DFT results

Al3YN4 (Cm, no. 8), substitutional Mn on the Al site, an ordered alloy, on the 2a site with 4 N neighbours at a mean 1.95 Å by r²SCAN => dNN(Mn–N) at q = -1 2.02 Å, off-centre displacement of the Mn atom at charge -1 0.04 Å